We ran rev-vdW-DF2//r2SCAN+rVV10 on the reaction La(NMe2)* + 2 Cl* → La vacancy + LaCl2(NMe2)(g) at a top La atom (originally bonded to 8 Cl) on (10-10) LaCl3 (1.96 nm² surface cell) (remark: not checked against measurements) and found that its desorption energy of the volatile etch product is 4.29 eV.